DFT results

Calculations on a film, in (001) orientation, of InPt3Rh (t_film ≈ 8 Å, surface ∥ parent {110}_tet, Cd replacing the outermost In) with DFT-HSE06 (remark: doubtful: this k-mesh is coarse for a metal) yield a workfunction of 5.03 eV.
Calculations on the (100) surface of Sr2NiO3Cl in P4/nmm (5.7 Å film) with DFT (LDA) yield a workfunction of 4.30 eV.
With DFT-PBEsol, we obtain for Sn substituting for Sb in a sheet of AgSbGa2S5 (1 in 4) (remark: doubtful) a workfunction of 4.31 eV.
With BEEF-vdW, we obtain for Fe3C-type Pt3Si(100) (film thickness 13.8 Å) a workfunction of 5.26 eV.
With rev-vdW-DF2, we obtain for a sheet of Ta2ReS5Se in Cm (1 layer) (remark: doubtful) a workfunction of 6.07 eV.
With DFT-r2SCAN, we obtain for a film, in (100) orientation, of LaMgY (ca. 8 Å thick, outermost magnesium exchanged for cadmium) a workfunction of 3.12 eV.
With DFT-PBEsol, we obtain for a (10-10) film of FeCo4Pt (about 10 Å thick, with Pd for the outermost Co) a workfunction of 4.55 eV.
With DFT-r2SCAN, we obtain for Hf6VZn5(010) in Cmmm (film thickness 13.9 Å) (remark: doubtful) a workfunction of 4.17 eV.
Calculations on a film, in (010) orientation, of Ag6La5Sr (slab thickness ca. 8 Å, Miller indices {110} in the underlying cubic lattice, Cu substitution at the outermost Ag positions) with DFT-PBEsol yield a workfunction of 2.84 eV.
Calculations on a free-standing 2D crystal of Hf2PSe2 in R-3m (layer number N = 1) with optB86b-vdW (remark: doubtful) yield a workfunction of 5.24 eV.
With r2SCAN+rVV10, we obtain for AlPd2(001) in Pnma (film thickness 7.8 Å) a workfunction of 4.55 eV.
With DFT-PBEsol, we obtain for a Te atom occupying a Se lattice site (Te_Se) (next to 1 Nb and 2 Zr) in a sheet of NbSe6Zr2 (substituted fraction x = 1/18) a workfunction of 5.03 eV.
With vdW-DF-C09, we obtain for AlCu(010) in P21/m (film thickness 8.0 Å) a workfunction of 4.53 eV.
Calculations on BaLaTe2(11-20) in R-3m (film thickness 4.6 Å) with r2SCAN+rVV10 yield a workfunction of 2.41 eV.
Calculations on NbPt3Rh(001) in Cmcm (film thickness 5.8 Å) with DFT-HSE06 yield a workfunction of 4.87 eV.
Calculations on a film, in (001) orientation, of AlCuV (ca. 8 Å thick, outermost copper exchanged for silver) with rev-vdW-DF2+SOC yield a workfunction of 4.79 eV.
Calculations on MoNb2W8(001) in C2/m (film thickness 20.5 Å) with vdW-DF3-opt2 yield a workfunction of 4.22 eV.
With DFT-r2SCAN, we obtain for Nb7Ta(100) in I4/mmm (film thickness 9.2 Å) a workfunction of 4.62 eV.
Calculations on the (001) surface of PtGeSb in P21/c (8.8 Å film) with DFT-HSE06 yield a workfunction of 4.73 eV.
Calculations on the (10-10) surface of Y3PtAl3Si2 in P-62m (17.8 Å film) with MS-B86bl yield a workfunction of 2.76 eV.
With DFT-r2SCAN, we obtain for a (110) film of CaPtZn3 (about 10 Å thick ({112} on the underlying tetragonal axes), with Ba for the outermost Ca) a workfunction of 2.80 eV.
Calculations on AuCuNi2(100) in I-4m2 (film thickness 7.3 Å) with DFT-PBEsol yield a workfunction of 5.01 eV.
Calculations on Au2PdSn4(110) in C2/m (film thickness 3.9 Å) with DFT-HSE06 yield a workfunction of 4.41 eV.
Calculations on Ge2Ir2Sr(100) in I4/mmm (film thickness 4.2 Å) with rVV10 yield a workfunction of 4.29 eV.
With DFT-PBEsol, we obtain for Cu3NiSc4(110) in P4/mmm (film thickness 6.7 Å) a workfunction of 3.48 eV.
With optPBE-vdW, we obtain for CoSi2Ta2(100) in C2/m (film thickness 16.8 Å) a workfunction of 4.50 eV.
Calculations on IrLi4O5(110) in I4/m (film thickness 9.4 Å) with DFT-r2SCAN yield a workfunction of 4.72 eV.
With HSE06+D3(BJ), we obtain for a free-standing 2D crystal of HfS2Se2V in C2/m (layer number N = 1) (remark: doubtful) a workfunction of 6.11 eV.
Calculations on GaHf2Nb(110) in P4/mmm (film thickness 9.7 Å) with DFT-HSE06 yield a workfunction of 4.39 eV.
Calculations on AsSeY(010) in Pnma (film thickness 5.8 Å) with DFT-PBEsol yield a workfunction of 4.69 eV.
With DFT-HSE06, we obtain for a film, in (10-10) orientation, of AlTaTi (ca. 8 Å thick, outermost aluminum exchanged for cadmium) a workfunction of 3.78 eV.
Calculations on C5Ta4W(100) in C2/m (film thickness 9.0 Å) with vdW-DF-cx yield a workfunction of 4.04 eV.